DFT results

Task: estimate the DFT (PBEsol) result for perovskite CaTiO3:Pb (1 Pb_Ca per 8 f.u.) (at zero stress) (remark: not checked against measurements; the perovskite cell's tilts and polarity may come from its cation order).
Answer: energy relative to 0.875 perovskite CaTiO3 + 0.125 perovskite PbTiO3 47.8 meV per formula unit